According to PBEsol, Mg2Sc2Si2O [No. 139] (remark: without LO-TO splitting) has a maximum zone-center phonon frequency (no LO-TO splitting) of 533 cm-1. According to vdW-DF2, HfSn2Se6 [No. 12] (remark: without LO-TO splitting) has a maximum zone-center phonon frequency (no LO-TO splitting) of 201 cm-1. According to r2SCAN, Mn2FeSn3 [No. 65] (remark: doubtful; without LO-TO splitting) has a maximum zone-center phonon frequency (no LO-TO splitting) of 263 cm-1. At the SevenNet-0 (machine-learned potential) level, Zr2Co2NiIr [No. 12] (remark: without LO-TO splitting) shows a maximum zone-center phonon frequency (no LO-TO splitting) of 271 cm-1. According to PBEsol, Mg4IrRhGe2 [No. 187] (remark: without LO-TO splitting) has a maximum zone-center phonon frequency (no LO-TO splitting) of 315 cm-1. According to r2SCAN, MgBeZn2S4 [No. 160] (remark: without LO-TO splitting) has a maximum zone-center phonon frequency (no LO-TO splitting) of 602 cm-1. At the PET-OMAD-S (machine-learned potential) level, ScZrP2 [No. 141] (remark: without LO-TO splitting) shows a maximum zone-center phonon frequency (no LO-TO splitting) of 347 cm-1. At the LDA level, MoNiAl2 [No. 225] (under biaxial strain of +1% in the (001) plane) (remark: without LO-TO splitting) shows a maximum zone-center phonon frequency (no LO-TO splitting) of 335 cm-1. At the PBEsol level, WSe3 [No. 221] (under biaxial strain of +1.6% in the (001) plane) (remark: doubtful: the k-mesh, or the interpolation on it, may be too coarse; without LO-TO splitting) shows a maximum zone-center phonon frequency (no LO-TO splitting) of 252 cm-1. At the r2SCAN level, Li2BaTiO4 [No. 121] (+1.5% uniaxial strain parallel to [001]) (remark: without LO-TO splitting) shows a maximum zone-center phonon frequency (no LO-TO splitting) of 726 cm-1. At the PBEsol level, Mg6CuGa [No. 139] (remark: without LO-TO splitting) shows a maximum zone-center phonon frequency (no LO-TO splitting) of 259 cm-1. According to Stillinger-Weber (force field), Hg5Se4Te [R3m] (+2.4% uniaxial strain along [0001], other dimensions held) (remark: without LO-TO splitting) has a maximum zone-center phonon frequency (no LO-TO splitting) of 208 cm-1.